{"compound": "rhombohedral lanthanum aluminum oxide", "system": "Ca at the La position, charge -1, atom: O with 2 Al at 1.89 Å, 1 Ca at 2.50 Å and 3 La at 2.65 to 2.86 Å, 2.5 Å from the defect", "method": "r2SCAN ΔSCF", "remark": "such values missed their lab check", "ΔEB(O 1s) relative to the perfect crystal [eV]": -0.21, "O 1s initial-state CLS vs. defect-free bulk [eV]": -0.30, "screening contribution to the O 1s binding-energy shift with respect to the pristine crystal [eV]": 0.09}
{"compound": "amorphous indium gallium zinc oxide with an atomic ratio of In:Ga:Zn = 5:1:3", "system": "O atom (neighbours Zn at 1.99 Å (which has 3 O), In at 2.13 Å (5 O), In at 2.25 Å (6 O), In at 2.41 Å (5 O); 2.51 Å from the defect) at an O vacancy (charge 0; the missing O was bonded to 2 In and 2 Zn; nearest metals Zn at 1.6 Å, Zn at 1.7 Å, In at 2.0 Å, In at 2.3 Å and Ga at 3.3 Å)", "method": "r2SCAN ΔSCF", "remark": "not checked against measurements; a learned potential made the glass; the structure isn't a minimum in HSE06", "XPS chemical shift ΔEb of the O 1s level relative to its mean in the defect-free film [eV]": -0.55}
{"compound": "wurtzite beryllia", "space_group": "P63mc", "system": "Li at the Be position complexed with B at the Be position, charge 0, atom: O with 1 B at 1.45 Å, 2 Be at 1.66 to 1.67 Å and 1 Li at 1.86 Å, 1.4 Å from the defect", "method": "PBEsol ΔSCF on r2SCAN geometries", "remark": "such values missed their lab check", "ΔEB(O 1s) relative to the perfect crystal [eV]": 0.40}
{"compound": "amorphous Ga-Zn oxide (Ga:Zn = 5:1)", "system": "O atom (neighbours Ga at 1.89 Å (which has 4 O), Ga at 1.91 Å (5 O), Ga at 2.05 Å (5 O); 2.55 Å from the defect) at an O vacancy (charge +2; the missing O was bonded to 3 Ga and 1 Zn; nearest metals Ga at 1.9 Å, Ga at 2.3 Å, Zn at 2.5 Å, Ga at 2.8 Å and Ga at 3.0 Å)", "method": "r2SCAN ΔSCF", "remark": "not checked against measurements; a learned potential made the glass; includes a lasting rearrangement of the glass; without the cell's charged background, about 0.2 eV higher per unit of positive charge", "XPS chemical shift ΔEb of the O 1s level relative to its mean in the defect-free film [eV]": 0.55}
{"compound": "bilayer of a-HfO2 on top of a-SiO2", "system": "O atom (bonded to 1 O at 1.44 Å and 2 Hf at 2.14 Å; 2.5 Å from the defect's centre; 1.0 Å into the amorphous HfO2 from the interface) at interstitial O (charge 0; 0.7 Å into the amorphous SiO2 from the interface) in a stack", "method": "PBEsol ΔSCF on HSE06 geometries", "remark": "atoms' shifts narrowly missed their lab check; one small model of the interface; includes a wider rearrangement of the stack; atoms move off their sites", "EB − ⟨EB⟩ for O 1s (average taken inside the amorphous HfO2 without the defect) [eV]": 2.30, "initial-state component of the O 1s binding-energy shift, referenced to the average peak position inside the pristine a-HfO2 [eV]": 2.08, "final-state contribution to the O 1s core-level shift relative to the mean line inside defect-free amorphous HfO2 [eV]": 0.22}
{"compound": "β-Ga2O3", "space_group": "C2/m", "system": "Li on Ga's site next to interstitial H, charge -1, on the Ga site with 4 O at 1.84 to 1.87 Å, atom: O with 2 Ga at 1.78 to 1.84 Å and 1 Li at 1.82 Å, 1.8 Å from the defect", "method": "HSE06 ΔSCF on r2SCAN geometries", "remark": "such values missed their lab check", "O 1s core-level shift relative to the same site in the perfect crystal [eV]": -1.72, "O 1s core-level shift with respect to the site-averaged pristine bulk value [eV]": -1.59}
{"compound": "amorphous In-Ga-Zn oxide (In:Ga:Zn = 1:1:2)", "system": "O atom (neighbours Ga at 1.89 Å (which has 4 O), Zn at 2.01 Å (4 O), Zn at 2.02 Å (4 O), Zn at 2.20 Å (4 O); 2.74 Å from the defect) at an O vacancy holding two H (charge 0; as two H on metals; the missing O was bonded to 1 In, 1 Ga and 2 Zn; nearest metals In at 2.1 Å, Zn at 2.1 Å, Zn at 2.1 Å, Ga at 2.5 Å and Zn at 3.4 Å)", "method": "r2SCAN ΔSCF", "remark": "not checked against measurements; a learned potential made the glass", "XPS chemical shift ΔEb of the O 1s level relative to its mean in the defect-free film [eV]": 0.18}
{"compound": "bilayer of a-HfO2 on top of a-Al2O3", "system": "O atom (bonded to 1 H at 1.01 Å, 1 Al at 1.88 Å and 2 Hf at 2.33 to 2.47 Å; bonded to the added H; 1.1 Å into the amorphous HfO2 from the interface) at interstitial H (charge +1; 0.7 Å into the amorphous HfO2 from the interface) in a stack", "method": "r2SCAN ΔSCF on HSE06 geometries", "remark": "atoms' shifts narrowly missed their lab check; one small model of the interface; includes a wider rearrangement of the stack", "EB − ⟨EB⟩ for O 1s (average taken inside the amorphous HfO2 without the defect) [eV]": 2.03}
{"compound": "H/Si(110) (1 ML, one H on each top Si)", "system": "O atom (in CH3O2; bonded to H and C) of reacted HCOOH (turned into CH3O2 (with H from the slab, on Si)), areal coverage of 0.80 per square nanometer", "method": "PBEsol ΔSCF on r2SCAN+rVV10 geometries", "remark": "not checked against measurements; other products may be lower", "O 1s core-level shift with respect to the O atom bound to H and C in gaseous HCOOH [eV]": -2.99}
{"compound": "amorphous In-Zn oxide (In:Zn = 1:5)", "system": "O atom (of a hydroxyl; neighbours Zn at 1.99 Å (which has 4 O), Zn at 2.04 Å (4 O), Zn at 2.16 Å (5 O); H at 1.024 Å; 1.02 Å from the defect) at interstitial H (charge +1; as a hydroxyl; nearest metals Zn at 2.2 Å, Zn at 2.4 Å, Zn at 2.5 Å, Zn at 2.6 Å and Zn at 3.0 Å)", "method": "HSE06 ΔSCF on r2SCAN geometries", "remark": "a learned potential made the glass; includes a lasting rearrangement of the glass; without the cell's charged background, about 0.2 eV higher per unit of positive charge", "XPS chemical shift ΔEb of the O 1s level relative to its mean in the defect-free film [eV]": 1.26}
{"compound": "amorphous oxide of In and Ga in the atomic ratio 2:1", "system": "O atom (neighbours In at 2.08 Å (which has 5 O), In at 2.11 Å (5 O), In at 2.18 Å (6 O); 2.24 Å from the defect) at an O vacancy (charge +2; the missing O was bonded to 3 In; nearest metals In at 2.2 Å, In at 2.3 Å, In at 2.5 Å, In at 3.4 Å and In at 3.4 Å)", "method": "HSE06 ΔSCF on r2SCAN geometries", "remark": "not checked against measurements; a learned potential made the glass; without the cell's charged background, about 0.2 eV higher per unit of positive charge", "XPS chemical shift ΔEb of the O 1s level relative to its mean in the defect-free film [eV]": 0.53}
{"compound": "SiO2 on the polar faces of 4H-SiC", "system": "O atom (bonded to 2 Si at 1.61 to 1.62 Å with an angle of 157°; 3.3 Å from the defect's centre; 2.2 Å into the amorphous SiO2 from the interface at the C face (000-1) of 4H-SiC) at a C dangling bond (backed by three Si) with added Cl (charge 0; 0.1 Å into the 4H-SiC from the interface at the C face (000-1) of 4H-SiC) in a stack", "method": "PBEsol ΔSCF on HSE06 geometries", "remark": "atoms' shifts narrowly missed their lab check; one small model of the interface", "O 1s CLS vs. the same atom with the defect absent [eV]": -0.26, "O 1s initial-state shift referenced to the same atom without the defect [eV]": -0.23, "core-hole screening contribution to the O 1s shift with respect to the same atom in the absence of the defect [eV]": -0.03}
{"compound": "Al2O3 (amorphous) on In2O3(001) (bixbyite)", "system": "O atom (bonded to 2 Al at 1.83 to 1.85 Å and 2 In at 2.26 to 2.34 Å; 4.0 Å from the defect's centre; at the interface) at an O vacancy with 2 N in place of 2 O beside it (charge +4; 0.9 Å into the amorphous Al2O3 from the interface) in a stack", "method": "r2SCAN ΔSCF on HSE06 geometries", "remark": "atoms' shifts narrowly missed their lab check; one small model of the interface; includes a wider rearrangement of the stack; atoms move off their sites", "O 1s CLS vs. the same atom with the defect absent [eV]": 1.67}
{"compound": "Si(111)–SiO2 interface", "system": "O atom (bonded to 2 Si at 1.64 to 1.66 Å with an angle of 137°; 1.7 Å from the defect's centre; 1.9 Å into the amorphous SiO2 from the interface) at a Si dangling bond (backed by two O and one Si) (charge 0; spin moment 1 μB; 1.4 Å into the amorphous SiO2 from the interface) in a stack", "method": "HSE06 ΔSCF", "remark": "atoms' shifts narrowly missed their lab check; one small model of the interface; the mean of any spin-split line", "EB − ⟨EB⟩ for O 1s (average taken inside the amorphous SiO2 without the defect) [eV]": -0.84}
{"compound": "Si(001)–HfO2 interface", "system": "O atom (bonded to 3 Hf at 2.01 to 2.25 Å; 0.4 Å from the defect's centre; 5.1 Å into the amorphous HfO2 from the interface) at an O vacancy (charge +2; 5.3 Å into the amorphous HfO2 from the interface) in a stack", "method": "PBEsol ΔSCF on HSE06 geometries", "remark": "atoms' shifts narrowly missed their lab check; one small model of the interface; includes a wider rearrangement of the stack; atoms move off their sites; the defect has rebonded away from its first site; not converged with the cell's size", "EB − ⟨EB⟩ for O 1s (average taken inside the amorphous HfO2 without the defect) [eV]": 0.42, "initial-state component of the O 1s binding-energy shift, referenced to the average peak position inside the pristine a-HfO2 [eV]": 0.45}
{"compound": "zircon-type ZrSiO4", "system": "H at an interstitial site complexed with Al at the Si position, charge 0, atom: O with 1 H at 0.99 Å, 1 Al at 1.80 Å and 2 Zr at 2.23 to 2.42 Å, 1.0 Å from the defect", "method": "HSE06 ΔSCF on r2SCAN geometries", "remark": "such values missed their lab check", "ΔEB(O 1s) relative to the perfect crystal [eV]": 1.77}
{"compound": "amorphous oxide of Ga and Zn in the atomic ratio 1:1", "system": "random atom, no defects introduced", "method": "LAK ΔSCF on r2SCAN geometries", "remark": "not checked against measurements; a learned potential made the glass", "mean O 1s core-level binding-energy shift over the 5 sites bonded to 3 Ga (relative to the O mean in the defect-free film) [eV]": 0.24, "mean core-level binding-energy shift ΔEB of O 1s (12 sites bonded to 1 Ga and 2 Zn, zero at the O average of the defect-free film) [eV]": -0.29, "mean core-level binding-energy shift ΔEB of O 1s (12 sites bonded to 1 Ga and 3 Zn, zero at the O average of the defect-free film) [eV]": 0.01, "Zn 2p core-level shift (CLS) averaged over 16 sites and referenced to the mean Zn binding energy in the defect-free film [eV]": 0.13, "Zn 2p chemical shift with respect to the average Zn 2p binding energy in the defect-free film, lowest of 16 sites [eV]": -0.54, "Zn 2p core-level shift (CLS) from the mean Zn 2p BE of the defect-free film, maximum across 16 sites [eV]": 1.05}
{"compound": "a-Al2O3 on monolayer WSe2", "system": "O atom (bonded to 2 H at 1.00 to 1.01 Å and 1 Al at 1.99 Å; 2.3 Å from the defect's centre; 1.0 Å into the amorphous Al2O3 from the interface) at an O dangling bond (backed by one Al) (charge -1; 1.4 Å into the amorphous Al2O3 from the interface) in a stack", "method": "r2SCAN ΔSCF on HSE06+D3(BJ) geometries", "remark": "atoms' shifts narrowly missed their lab check; one small model of the interface; includes a wider rearrangement of the stack; a bond of the stack has broken", "EB − ⟨EB⟩ for O 1s (average taken inside the amorphous Al2O3 without the defect) [eV]": 0.51}
{"compound": "HfO2/SiO2 on strained Si0.75Ge0.25(001) lattice-matched in plane to Si", "system": "O atom (bonded to 2 Si at 1.65 to 1.66 Å with an angle of 144°; 5.8 Å from the defect's centre; 0.1 Å into the Si0.75Ge0.25 from the Si0.75Ge0.25/SiO2 interface at the channel's upper face) at interstitial H (charge 0; spin moment 1 μB; 1.4 Å into the amorphous SiO2 from the Si0.75Ge0.25/SiO2 interface at the channel's upper face) in a stack", "method": "r2SCAN ΔSCF on HSE06 geometries", "remark": "atoms' shifts narrowly missed their lab check; one small model of the interface; the alloy is an ordered stand-in; the mean of any spin-split line; includes this model's interface dipole", "O 1s binding energy shift with respect to the average peak position within the amorphous SiO2 on top of the channel without the defect [eV]": -1.01}
{"compound": "β-phase Ga2O3(-201) with an amorphous Al2O3 overlayer", "system": "O atom (bonded to 1 H at 1.03 Å and 3 Ga at 1.92 to 2.17 Å; bonded to the added H; 5.6 Å into the β-Ga2O3 from the interface) at an O vacancy with added 2 H (charge +4; 2.5 Å into the β-Ga2O3 from the interface) in a stack", "method": "HSE06 ΔSCF", "remark": "atoms' shifts narrowly missed their lab check; one small model of the interface; the glass has partly ordered; includes a wider rearrangement of the stack; atoms move off their sites; the passivant doesn't stay bonded at the defect", "O 1s CLS vs. the mean O 1s line in pristine β-Ga2O3 [eV]": 2.88}
{"compound": "A-lanthanum(III) oxide", "system": "O monovacancy complexed with Hf at the La position, charge +1, on the O site with 6 La at 2.73 Å, atom: O with 1 Hf at 2.20 Å, 4 La at 2.67 to 2.79 Å and 2 O at 2.75 to 2.78 Å, 2.2 Å from the defect", "method": "r2SCAN ΔSCF", "remark": "such values missed their lab check", "O 1s core-level shift relative to the same site in the perfect crystal [eV]": 0.28, "O 1s core-level shift with respect to the site-averaged pristine bulk value [eV]": 0.01, "initial-state O 1s binding-energy shift with respect to the corresponding site in the pristine crystal [eV]": 0.25, "final-state relaxation contribution to the O 1s BE shift from the perfect-lattice value at the same site [eV]": 0.03}
{"compound": "amorphous oxide of Ga and Zn in the atomic ratio 1:5", "system": "O atom (neighbours Ga at 1.82 Å (which has 4 O), Zn at 1.97 Å (4 O), Zn at 2.04 Å (4 O), Zn at 2.07 Å (4 O)), undefected host, quenched structure no. 5", "method": "HSE06 ΔSCF on r2SCAN geometries", "remark": "not checked against measurements; a learned potential made the glass", "XPS chemical shift ΔEb of the O 1s level relative to its mean in the defect-free film [eV]": 0.43}
{"compound": "amorphous In-Zn oxide (In:Zn = 2:1)", "system": "O atom (of a hydroxyl; neighbours Zn at 2.00 Å (which has 4 O), In at 2.32 Å (6 O), In at 2.46 Å (6 O); H at 0.969 Å; 0.97 Å from the defect) at an O vacancy holding two H (charge +2; as one H on metal and a hydroxyl; the missing O was bonded to 1 In and 2 Zn; nearest metals Zn at 1.7 Å, In at 2.1 Å, Zn at 2.5 Å, In at 3.4 Å and In at 3.5 Å)", "method": "r2SCAN ΔSCF", "remark": "a learned potential made the glass; without the cell's charged background, about 0.2 eV higher per unit of positive charge", "XPS chemical shift ΔEb of the O 1s level relative to its mean in the defect-free film [eV]": 2.05}
{"compound": "amorphous indium gallium zinc oxide with an atomic ratio of In:Ga:Zn = 1:3:6", "system": "O atom (neighbours Ga at 1.82 Å (which has 4 O), Ga at 1.95 Å (5 O), In at 2.12 Å (6 O)), undefected host, quenched structure no. 6", "method": "HSE06 ΔSCF on r2SCAN geometries", "remark": "not checked against measurements; a learned potential made the glass", "XPS chemical shift ΔEb of the O 1s level relative to its mean in the defect-free film [eV]": -0.25}